Within PBEsol on HSE06 geometries, substitutional gold on the silicon site in 4H-silicon carbide [P63mc, hexagonal] (4H polytype, charge 0, spin 3/2, on the hexagonal site of Si, about C3v symmetry, nucleus: Si with 4 C at 1.85 to 1.89 Å, 3.11 Å from the atom with the most spin, mean of 6 alike) (remark: the isotropic part lacks core polarization) is found to have a ²⁹Si a_iso of 0.96 MHz and a silicon-29 dipolar hyperfine coupling constant (A∥ − A_iso)/2 of -0.37 MHz.

Magnesium in an interstitial position in diamond cubic silicon [Fd-3m, cubic] (charge +1, spin 1/2, about Td symmetry, nucleus: Si with 4 Si at 2.36 Å, 7.09 Å from the atom with the most spin, mean of 4 alike) was studied in HSE06 (remark: probably depends on the cell's size; sensitive to the k-mesh; rough, as it's sensitive to the k-mesh; the isotropic part lacks core polarization), where its ²⁹Si a_iso equals -8.34 MHz and its silicon-29 dipolar hyperfine coupling constant (A∥ − A_iso)/2 equals -0.07 MHz.

Within DD-PBE0 on HSE06 geometries, Al on Si's site next to Al on Si's site in beta-Si3N4 [P63/m] (charge -1, spin 1/2, about Cs symmetry, nucleus: Si with 4 N at 1.69 to 1.75 Å, 4.4 Å from the atom with the most spin, mean of 2 alike) (remark: the isotropic part lacks core polarization) is found to have a ²⁹Si a_iso of 0.80 MHz and a silicon-29 dipolar hyperfine coupling constant (A∥ − A_iso)/2 of -0.15 MHz.

Sb on Hf's site in HfSiO4 [I41/amd] (charge 0, spin 1/2, about D2d symmetry, nucleus: Si with 4 O at 1.62 Å, 3.01 Å from the atom with the most spin, mean of 2 alike) was studied in DD-PBE0 on HSE06 geometries (remark: this charge is never the stable one; the isotropic part lacks core polarization), where its ²⁹Si a_iso equals 4.20 MHz and its silicon-29 dipolar hyperfine coupling constant (A∥ − A_iso)/2 equals -0.64 MHz.